Simulation summary

Within PET-MAD-S 1.6 (machine-learned potential), ordered Sn$_{0.1}$Ge$_{0.1}$Si$_{0.8}$ (space group Imm2) is found to have a bulk modulus of 79 GPa.

Zn$_{2}$SrO$_{3}$ (space group Immm) was studied in r2SCAN, where its ΔE$_{f}$ equals -2.1 eV atom⁻¹.

CoPt$_{2}$Fe$_{2}$Mn (space group P4/mmm) was studied in PET-OMat-S (machine-learned potential), where its lowest Γ-point phonon frequency excluding acoustic modes (imaginary reported as negative) equals 61.14 cm^-1.

Within r2SCAN, SnInCa (space group P6$_{3}$/mmc) is found to have an average volume per atom of 27 A^3/atom.